Calculated properties

clean W(110), HfCl4 adsorbed on a full inhibitor layer of benzaldehyde (bound by benzaldehyde → C7H5O* + ½ H2; 2.0 per nm²), 1.48 nm² surface unit cell by r2SCAN+rVV10 (remark: the inhibitors move aside, over an unknown barrier) → closest Cl···W contact, Cl of the molecule to W of the surface 2.64 Å, nearest-neighbour distance from the molecule's Hf to inhibitor O 2.03 Å, vertical distance of the precursor's Hf above the undisturbed layer's highest heavy atom 1.5 Å, net Bader charge on the adsorbed molecule -0.09 e